Simulation summary

| compound | space group | case | theory | E(ε) − E(0) [meV per atom] | shear stress τ [GPa] |
|---|---|---|---|---|---|
| ilmenite-type LiNbO3 | R-3 | +5.4% shear strain between [1-100] and [0001] | r2SCAN | 2.168 | 1.188 |